| crystal | symmetry | method | computed band-gap energy [eV] |
|---|---|---|---|
| CmSeI | Pmmn | HSE06 | 3.08 |